Computed values

| Crystal | Symmetry | Functional | Surface energy γ [J/m²] |
|---|---|---|---|
| monoclinic K3SbO (20-1) surface | Cm, #8 | r²SCAN+rVV10 | 0.31 |